a free-standing (112) film of 8 cation layers cut from tetragonal (P42/nmc) ZrO2, indexed on a 3.6 × 3.6 × 5.2 Å cell, with 1 × (O replaced by 2 F) on each face per 37 Å² cell / r2SCAN+rVV10 (remark: not checked against measurements; it may have no barrier to the lower form; only metastable) / surface stress along the 5.08 Å cell edge (tensile positive): -1.32 N/m / transverse surface stress (90° to the 5.08 Å cell axis, tensile > 0): 3.18 N/m / magnitude of the surface stress f_xy (x along the 5.08 Å cell edge): 0.64 N/m
interstitial S atom inside a free-standing 2H-WS2 monolayer at −2% biaxial strain / rev-vdW-DF2 (remark: the same atoms are lower as another defect; not checked against measurements) / binding energy of the free neutral atom to the sheet (positive if bound): -4.46 eV
transition state in the aqueous cleavage of the Ge-Si bond of Ge(GeH3)(SiH3)(OH)-SiH3 (a cluster model of SiGe) by HF, 3 further explicit waters, etchant at 1 mol/L, direct path with no adduct; at this point: Ge-F forms, Ge-Si breaks and 2 H transfers / B3LYP-D4/C-PCM / germanium–silicon separation along the bond to the leaving group: 3.633 Å / magnitude of the imaginary wavenumber: 682 cm^-1 / Ge-F distance (forming bond): 1.845 Å / bond angle between the attacking and departing groups: 173 °
amorphous InGaZnO_x (In/Ga/Zn molar ratio 3/1/1), 14 Zn atoms, pristine structure from quench run 4 / r2SCAN with semicore states (remark: such values missed their lab check; a learned potential made the glass) / ⁶⁷Zn C_Q magnitude averaged over all sites: 19.9 MHz / magnitude of the ⁶⁷Zn quadrupole coupling constant C_Q averaged over the 10 atoms with 4 O nearest neighbors: 20.8 MHz / magnitude of the ⁶⁷Zn quadrupole coupling constant C_Q averaged over the 4 atoms with 5 O nearest neighbors: 17.7 MHz
MoP (P-6m2), free-standing 0.58 nm diameter [2-1-10] nanowire, 6 atoms per repeat, as Mo3P3, 300 K, current along the wire / DFT (r2SCAN) (remark: not checked against measurements; magnetic here, unlike the bulk, perhaps spuriously; functionals differ widely on its moments; its moments gain little, and may vanish with more k-points; another spin state competes) / G_ball: 3.11 G₀ / ballistic Landauer conductance per cross-sectional area G/A: 0.902 ×10¹⁵ S/m² / (G_bal/A)/(G_bal/A)_bulk: 1.51 / σ/σ_bulk (same constant τ): 1.17 / G↑/(G↑ + G↓) in the ballistic limit (↑ = majority spin): 53 %
atomic H adsorbed on Co/Si-terminated CoSi2(110) / rev-vdW-DF2 / minimum adsorbate–surface H–Co distance: 1.64 Å / minimum adsorbate–surface H–Si distance: 1.67 Å
bare Cu(111) as against amorphous SiO2 with 4.1 × 10¹⁴ OH/cm², initial uptake of methoxo(methyl)bis(methylcyclopentadienyl)hafnium after the inhibitor acetylacetone (enol) (100 Pa; a full layer wherever it stays), gas-phase precursor at a pressure of 10 Pa / transition-state theory on optB88-vdW//r2SCAN+rVV10 (no better than guessing on published processes) (remark: r2SCAN+rVV10 missed its lab check on sticking probabilities; first steps on ideal surfaces, not a film's selectivity; one patch of a glass that a learned potential made; the limits are for a further step that takes 1 s or no time; the reference surface relaxed to a lower form; the slab has a lower form; this approach missed its lab check on selectivity; uptake on Cu(111) may be too low) / log10 uptake-rate ratio, Cu(111) over SiO2, at 150 °C (lower bound): -10.3 / log10 uptake-rate ratio, Cu(111) over SiO2, at 250 °C (lower bound): -9.7 / log10 uptake-rate ratio, Cu(111) over SiO2, at 350 °C (lower bound): -9.2 / upper limit of log10(R_Cu(111)/R_SiO2) for uptake at 150 °C: -2.1 / upper limit of log10(R_Cu(111)/R_SiO2) for uptake at 250 °C: -3.1 / upper limit of log10(R_Cu(111)/R_SiO2) for uptake at 350 °C: -3.6
gaseous Sn(vinyl)2⁺, doublet, cation of: divinyltin / ωB97X-D3(BJ) / Hirshfeld charge on Sn: 0.80 e / Hirshfeld charge on each vinyl ligand: 0.10 e / Hirshfeld spin population on the Sn atom: 0.66 / Hirshfeld spin population on each vinyl ligand: 0.17
W (Im-3m), Zn migration by the vacancy mechanism, path: the lowest for long-range travel, on W's site, paired with a vacancy of W / RPBE / activation barrier for hopping: 1.82 eV
t-HfO2 (space group P42/nmc) co-doped with 12.5% Gd and 6.25% Si on cation sites plus 3.12% compensating V_O per O site, no applied stress, one SQS realization with cell contents Hf26Gd4Si2O62 / hybrid DFT (HSE06) (remark: not checked against measurements; the tetragonal cell is distorted, and is tetragonal only on average) / average ion-clamped dielectric constant ε_∞: 4.24
tetragonal (P42/nmc) phase of Hf0.5Zr0.5O2 doped with Gd on 12.5% of cation sites, with 3.12% of the O sites vacant for charge compensation, Hf14Zr14Gd4O62 SQS supercell, one configuration, matched to the polar phase's (001) plane at -2% biaxial strain, own lowest-energy orientation / DFT (r2SCAN) (remark: not checked against measurements; the tetragonal cell is distorted, and is tetragonal only on average; nearer to cubic than to tetragonal) / shortest edge length of the pseudo-cubic unit cell: 4.996 Å / intermediate axis length of the pseudocubic unit cell: 5.179 Å / longest cell edge in the pseudocubic setting: 5.217 Å
HfF4 (100) surface, reaction Hf* + F* + HBr(g) → HfBr* + HF(g) at a top Hf atom (originally bonded to 6 F), cell area 1.52 nm² / r2SCAN+rVV10 (remark: not checked against measurements) / reaction energy of the ligand's uptake: 0.24 eV
one Mo atom on free-standing monolayer 1H-MoSe2 with a vacancy of one Mo and three of its Se neighbours (cut from the upper face), TS for passing through the sheet / r2SCAN+rVV10 (remark: a lower path may be missing) / z coordinate relative to the sheet's mid-plane: -0.68 Å / QTAIM charge of Mo: 0.70 e / Hirshfeld spin population of Mo, N↑ − N↓: 0.45 μ_B / net magnetic moment (spin): 0 μ_B / shortest Mo–Se interatomic distance: 2.43 Å / d(Mo-Mo)_min: 2.55 Å
tetragonal (P42/nmc) phase of HfO2 doped with In on 6.25% of cation sites, with 1.56% of the O sites vacant for charge compensation, Hf30In2O63 SQS supercell, one configuration, matched to the polar phase's (111) plane at -2% biaxial strain, own lowest-energy orientation / r2SCAN+rVV10 (remark: the tetragonal cell is distorted, and is tetragonal only on average) / average effective coordination number of In: 5.8 / mean bond length around In: 2.180 Å / average effective coordination number of Hf: 6.3 / mean bond length around Hf: 2.121 Å / average effective coordination number of O: 3.2 / mean bond length around O: 2.125 Å
gas-phase reaction Ru(hfac)2 + H2O → Ru(OH)(hfac) + Hhfac, hfac: hexafluoroacetylacetonato / transition-state theory on ωB97M(2)//PBE0-D3(BJ) (remark: not checked against measurements; the saddle lies below the separated products; a ground state's spin is unsure; a lower saddle may have been missed; the barrier from the reactants' complex may be much higher) / log10 of the effective first-order rate constant in s⁻¹ for 100 Pa of coreactant at 200 °C: -12.4 / log10 of the effective first-order rate constant in s⁻¹ for 100 Pa of coreactant at 300 °C: -9.8 / log10 of the effective first-order rate constant in s⁻¹ for 100 Pa of coreactant at 400 °C: -8.0
amorphous indium gallium oxide (In:Ga = 2:1) with self-trapped holes forming a peroxide defect of charge +2, in the few-Å vicinity of a VBM O atom, initially threefold coordinated by In (2.02, 2.07, 2.14 Å) / HISS (remark: a learned potential made the glass; not checked against measurements, and a related check on crystals missed; a single hole may be bound too weakly; one site in one model) / effective correlation energy U_eff: -1.33 eV
reaction Al(N(CH3)2)2* → Al(N(CH3)2)* + N(CH3)2* on Al-terminated θ-CuAl2(001) / harmonic transition-state theory on optB88-vdW//rev-vdW-DF2 (remark: the same calculation in rev-vdW-DF2 missed its lab check on barriers; the surface itself rearranges) / log10 k_f(200 °C) in s⁻¹: 5.3 / log10 k_f(300 °C) in s⁻¹: 6.7 / log10 k_f(400 °C) in s⁻¹: 7.7 / log10 of the backward rate constant in site⁻¹ s⁻¹ at 300 °C and unit coverages: 9.5
one Fe adatom on free-standing monolayer 1H-MoS2 with a 21.8° pentagon/heptagon tilt grain boundary (S-S bonded) / RPBE on r2SCAN+rVV10 geometries (remark: not checked against measurements; leaving the opening costs more) / activation energy for penetration of the sheet from its lowest-energy site: 0.96 eV
H-transfer step from adsorbed CH2CHCH2 to the Mo(111) surface, CH2CHCH2* → CH2CCH2* + H* / harmonic transition-state theory on r2SCAN+rVV10//rev-vdW-DF2 (remark: the same calculation in rev-vdW-DF2 missed its lab check on barriers) / log10 k_f(200 °C) in s⁻¹: 5.6 / log10 k_f(300 °C) in s⁻¹: 6.9 / log10 k_f(400 °C) in s⁻¹: 7.8 / log10 of the backward rate constant in site⁻¹ s⁻¹ at 300 °C and unit coverages: 4.6
wurtzite AlN (P63mc), interstitial O, neutral / r2SCAN + T-matrix (remark: not checked against measurements) / resonance frequency for phonon scattering: 5.0 THz
alpha-AlF3 (R-3c), As on F's site / r2SCAN with HSE06 band edges (remark: an unsure finite-size correction; the host's gap may be too narrow) / (+4/+3) charge transition level above the VBM: 3.13 eV / (+4/+3) charge transition level below the CBM: 7.38 eV / (+3/+2) charge transition level above the VBM: 3.48 eV / (+3/+2) charge transition level below the CBM: 7.03 eV / (+2/+1) charge transition level above the VBM: 4.43 eV / (+2/+1) charge transition level below the CBM: 6.08 eV
gaseous GaCl2(NEt2), name: dichloro(diethylamido)gallium / ωB97M-V//ωB97X-D3(BJ) / vertical ionization energy: 8.59 eV
(2×1)-reconstructed Si(100) carrying one H on every dimer atom, etch step (*Si)Si(OH)3 + H2O(g) + NH3(g) → *SiH + NH3(g) + Si(OH)4(g) (H2O breaking the last Si-Si back bond, with NH3 as the proton's relay; once the site has reacted with 2 H2O), cell area 1.18 nm² / rev-vdW-DF2//r2SCAN+rVV10 (remark: r2SCAN+rVV10 missed its lab check on barriers) / activation energy from the adsorbed state: 0.65 eV / transition-state energy relative to the separated reactants: -0.34 eV / activation energy of the reverse reaction, measured from the adsorbed products: 1.26 eV / overall energy barrier, desorption included (largest energy rise from any state to any later state): 0.65 eV
surface obtained by adsorbing 1.7 HCl per nm² on the bare (101) face of anatase TiO2, removal of one surface atom as H2O(g), cell area 1.16 nm² / r2SCAN+rVV10 (remark: not checked against measurements; an upper bound) / removal energy at the easiest site found, with any ligands taken from the surface: 2.15 eV